{"compound": "ordered W₀.₂₅Mo₀.₇₅S₂", "space_group": "P6̄m2, no. 187", "method": "r2SCAN and r2SCAN+rVV10", "refractive index n⊥ for polarisation normal to c": 3.785, "nc": 2.385}
{"compound": "BaSn₂O₃", "space_group": "C2, no. 5", "method": "r²SCAN", "index of refraction (polarization at polar angle 67° from z, azimuth 180° from x)": 2.215, "refractive index nb (E ∥ b)": 2.227, "index of refraction (polarization at polar angle 23° from z, azimuth 0° from x)": 2.254}
{"compound": "tin diselenide", "space_group": "I4̄2d, no. 122", "expt.": "SnSe2 (P-3m1): refractive index = 3.26 (in the basal plane), refractive index = 2.88 (along c)", "method": "r2SCAN and r2SCAN+rVV10", "refractive index n⊥ for polarisation normal to c": 2.594, "nc": 2.731}
{"compound": "La₂MoO₆", "space_group": "I4̄2m, no. 121", "method": "r²SCAN", "refractive index n⊥ for polarisation normal to c": 1.969, "nc": 1.969}